Simulation summary

Compound	System	Theory	Remark	Result
pristine β-Si$_3$N$_4$(0001)	Cl atom (bonded to Si of the surface) of reacted SiCl4 (split into Cl3Si (on N and Si) and Cl (on Si)), coverage 0.67 × 10¹⁴ cm⁻²	PBEsol ΔSCF on r²SCAN+rVV10 geometries	not checked against measurements; the surface is metastable, as it has a lower form; other products may be lower	Cl 2p3/2 core-electron binding energy shift (ΔCEBE) relative to Cl bound to Si in an isolated SiCl$_4$ molecule -1.70 eV
clean (0001) surface of cobalt	Cl atom (in C3H7ClSi; bonded to Si, and to Co of the surface) of reacted Si(nPr)Cl3 (split into C3H7ClSi (on Co) and 2 × Cl (on Co)), coverage 1.19 × 10¹⁴ cm⁻²	r²SCAN ΔSCF on r²SCAN+rVV10 geometries	not checked against measurements; other products may be lower	core-level Cl 2p3/2 binding-energy shift (relative to Cl bonded to Si in gaseous Si(nPr)Cl3, after adding the adsorbate-free surface's work function) -2.39 eV; initial-state part of the Cl 2p3/2 shift (relative to Cl bonded to Si in gaseous Si(nPr)Cl3, after adding the adsorbate-free surface's work function) 0.39 eV; final-state (screening) part of the Cl 2p3/2 shift (relative to Cl bonded to Si in gaseous Si(nPr)Cl3, after adding the adsorbate-free surface's work function) -2.78 eV
low-cristobalite SiO$_2$ (101) facet terminated by single silanols at 4.9/nm²	Cl atom (bonded to Ta; Cl-Ta 2.35 Å; one of 4 alike) of intact adsorbed TaCl5, coverage 0.61 × 10¹⁴ cm⁻²	r²SCAN ΔSCF on r²SCAN+rVV10 geometries	not checked against measurements	Cl 2p3/2 XPS chemical shift with respect to the Cl atom of gas-phase TaCl$_5$ that is bound to Ta and lies 2.27 Å from its non-hydrogen neighbour -1.50 eV; initial-state part of the Cl 2p3/2 shift (relative to Cl bonded to Ta in gaseous TaCl5, 2.27 Å from its heavy neighbour) -0.83 eV; final-state (screening) part of the Cl 2p3/2 shift (relative to Cl bonded to Ta in gaseous TaCl5, 2.27 Å from its heavy neighbour) -0.67 eV
amorphous HfO$_2$ surface at a coverage of 6.7 OH per nm²	Cl atom (in Cl4MoO; bonded to Mo; one of 3 alike) of reacted MoOCl4 (split into Cl3MoO (on O) and Cl (on Hf)), coverage 0.84 × 10¹⁴ cm⁻²	PBEsol ΔSCF on r²SCAN+rVV10 geometries	not checked against measurements; one small patch, and a learned potential made the glass; other products may be lower; less sure, as electrons probably drifted into a level that the hole pulls down	Cl 2p3/2 core-electron binding energy shift (ΔCEBE) relative to Cl bound to Mo in an isolated MoOCl$_4$ molecule -2.82 eV
(110) surface of molybdenum with a 2×1 superstructure of oxygen in threefold hollows at half-monolayer coverage	Cl atom (bonded to 3 Mo of the surface) of the adsorbed product of the step HfCl4 → HfCl3* + Cl*, coverage 0.89 × 10¹⁴ cm⁻²	r²SCAN ΔSCF on r²SCAN+rVV10 geometries	not checked against measurements; the product may have lower forms	Cl 2p3/2 XPS chemical shift referenced to Cl bonded to Hf in the free HfCl$_4$ molecule after addition of the adsorbate-free surface's work function -2.09 eV; initial-state contribution to the Cl 2p3/2 core-level shift relative to Cl bonded to Hf in gas-phase HfCl$_4$, with the work function of the adsorbate-free surface added 0.78 eV; final-state contribution to the Cl 2p3/2 core-level shift relative to Cl bonded to Hf in gas-phase HfCl$_4$, with the work function of the adsorbate-free surface added -2.87 eV
clean (111) surface of rhodium	Cl atom (in ClSi; bonded to Si) of reacted SiCl2 (split into ClSi (on Rh) and Cl (on Rh)), coverage 1.01 × 10¹⁴ cm⁻²	RPBE ΔSCF on r²SCAN+rVV10 geometries	not checked against measurements; other products may be lower	Cl 2p3/2 XPS chemical shift referenced to Cl bonded to Si in the free SiCl$_2$ molecule after addition of the adsorbate-free surface's work function -2.06 eV
bare a-InGaZnO$_4$	Cl atom (bonded to Zr, and to Ga of the surface) of intact adsorbed ZrCl4, coverage 0.86 × 10¹⁴ cm⁻²	PBEsol ΔSCF on r²SCAN+rVV10 geometries	not checked against measurements; one small patch, and a learned potential made the glass	Cl 2p3/2 core-electron binding energy shift (ΔCEBE) relative to Cl bound to Zr in an isolated ZrCl$_4$ molecule -1.41 eV
Si$_{0.5}$Ge$_{0.5}$(100) with Si–OH and Ge–H on every dimer, alternating sides along the dimer row	Cl atom (bonded to Mo; one of 2 alike) of intact adsorbed MoO2Cl2, coverage 0.82 × 10¹⁴ cm⁻²	HSE06 ΔSCF on r²SCAN+rVV10 geometries	not checked against measurements; one random arrangement of the alloy; at best metastable, as a reacted form is lower; less sure, as electrons probably drifted into a level that the hole pulls down	Cl 2p3/2 core-electron binding energy shift (ΔCEBE) relative to Cl bound to Mo in an isolated MoO$_2$Cl$_2$ molecule -2.49 eV
Si(100)-(2×1), with one H on each dimer atom	Cl atom (in Cl3Hf; bonded to Hf; one of 3 alike) of the adsorbed product of the step Si-H* + HfCl4 → Si-HfCl3* + HCl, coverage 0.85 per nm²	HSE06 ΔSCF on r²SCAN+rVV10 geometries	not checked against measurements; the product may have lower forms; less sure, as electrons probably drifted into a level that the hole pulls down	Cl 2p3/2 core-electron binding energy shift (ΔCEBE) relative to Cl bound to Hf in an isolated HfCl$_4$ molecule -1.69 eV
clean (0001) surface of ruthenium	Cl atom (in Cl3W; bonded to W, and to Ru of the surface; one of 2 alike) of reacted WCl5 (split into Cl3W (on Ru) and 2 × Cl (on Ru)), coverage 0.99 × 10¹⁴ cm⁻²	RPBE ΔSCF on r²SCAN+rVV10 geometries	not checked against measurements; other products may be lower	Cl 2p3/2 XPS chemical shift referenced to Cl bonded to H in the free HCl molecule after addition of the adsorbate-free surface's work function -3.83 eV
clean (111) surface of copper	Cl atom (in ClIn; bonded to In) of reacted InCl3 (split into ClIn (on Cu) and 2 × Cl (on Cu)), coverage 1.14 × 10¹⁴ cm⁻²	RPBE ΔSCF on r²SCAN+rVV10 geometries	not checked against measurements; other products may be lower; a charge-transfer final state, so the main line may lie higher	Cl 2p3/2 XPS chemical shift referenced to Cl bonded to In in the free InCl$_3$ molecule after addition of the adsorbate-free surface's work function -3.06 eV
clean (111) surface of aluminum	Cl atom (bonded to Al) of intact adsorbed AlCl3, coverage 0.91 × 10¹⁴ cm⁻²	r²SCAN ΔSCF on r²SCAN+rVV10 geometries	not checked against measurements; a charge-transfer final state, so the main line may lie higher	Cl 2p3/2 XPS chemical shift referenced to Cl bonded to Al in the free AlCl$_3$ molecule after addition of the adsorbate-free surface's work function -3.37 eV; final-state contribution to the Cl 2p3/2 core-level shift relative to Cl bonded to Al in gas-phase AlCl$_3$, with the work function of the adsorbate-free surface added -2.04 eV